Within r²SCAN+rVV10, CrTiHfN3 in Imm2 is found to have a mean density of states in a window of roughly ±0.2 eV centred on E_F of 0.300 states/eV per atom, a spin polarisation in the vicinity of the Fermi level of -25.40 % and a largest local spin magnetic moment μ_spin of 2.815 Bohr magnetons.

Within r2SCAN meta-GGA, Si4C(11-20) surface in R3m, No. 160 (film thickness 7.0 Å) is found to have a mean density of states in a window of roughly ±0.2 eV centred on E_F of 0.138 states/eV per atom.

Within DFT (PBEsol), PtCu2 in I4/mmm is found to have a mean density of states in a window of roughly ±0.2 eV centred on E_F of 0.371 states/eV per atom and a Fermi-surface average of v_F of 7.840 10⁵ m/s.

The (110) surface of B2 TiRu in Pm-3m (8.7 Å film) was studied in r2SCAN meta-GGA, where its mean density of states in a window of roughly ±0.2 eV centred on E_F equals 0.636 states/eV per atom.